First-principles data

When SnPt₂Se₆ (tin platinum selenide) (space group C2/m) is calculated with r²SCAN+rVV10, the formation energy is -0.46 eV/atom. When Ti₄CoNiAl₅ intermetallic (space group Pm) (under biaxial strain of -3% in the (010) plane) is calculated with HISS, the theoretical band gap is 0.00 eV. When W₃SSe₅ (space group Cm) is calculated with GFN1-xTB (tight binding) (remark: doubtful: it relaxed to a cell whose proportions differ from the given one's by over 8%), the theoretical band gap is 1.37 eV. We ran r2SCAN on Mg₄PbP₂As₂ (space group P4/mmm) and found that its lattice constant a is 4.393 Å, its lattice constant c is 11.47 Å, its density is 3.875 g/cm³ and its mean distance to the nearest neighbour is 2.624 Å. When ordered Mg₀.₅Cd₀.₅S (space group Amm2) is calculated with HSE06, the theoretical smallest direct gap is 2.902 eV, the shear modulus (Hill average) is 12.64 GPa, the Young's modulus (Hill average) is 33.30 GPa, the Poisson's ratio (Hill average) is 0.317, the longitudinal speed of sound in a polycrystal is 3.820 km/s and the transverse speed of sound in a polycrystal is 1.976 km/s. When PtPdGeSi (space group P4mm) is calculated with MACE-MPA-0 (machine-learned potential), the bulk modulus is 146 GPa. When TaRuCo₂ intermetallic (space group P4/mmm) is calculated with r2SCAN, the volume is 12.7 Å³/atom. When Sr2MgHg3 (space group Cm) is calculated with PBEsol, the formation energy is -0.49 eV/atom.